{"compound": "tetragonal (P42/nmc) ZrO2 with Ce on 37.5% of the cation sites", "system": "stress-free, one quasi-random Zr20Ce12O64 cell", "method": "HSE", "remark": "not checked against measurements", "pseudocubic lattice parameter, shortest axis [Å]": 5.199, "pseudocubic lattice parameter bpc, with apc ≤ bpc ≤ cpc [Å]": 5.211, "longest edge of the pseudocubic cell [Å]": 5.305}